HSE06 ΔSCF on r2SCAN+rVV10 geometries predicts that a C atom (in C6H19AlHfN3O2; bonded to 3 H and N; one of 6 alike) of the adsorbed product of the step Al-O-H* + Hf(NMe2)4 → Al-O-Hf(NMe2)3* + HNMe2 (earlier: AlMe3 monomer binds at O-H and loses Me as CH4, then H2O replaces the grafted group's Me with OH, releasing CH4 (twice)) on α-cristobalite SiO2(101) surface with 4.9 single silanol groups per nm² (surface coverage 0.61 nm⁻²) (remark: not checked against measurements; the product may have lower forms) has a C 1s binding energy shift relative to C bonded to 3 H and one N in gas-phase TDMAH of -0.11 eV.